Calculated properties

Task: estimate the N12 result for Ca5SrO6 [C2/m, monoclinic] (-0.5% biaxial strain parallel to (001)).
Answer: cell volume per atom 13.9 Å³ per atom